First-principles data

crystal & symmetry & functional & average volume per atom [Å³ per atom] \\
\hline
W2GeSiO8 & Pmmm & DFT-PBE & 10 \\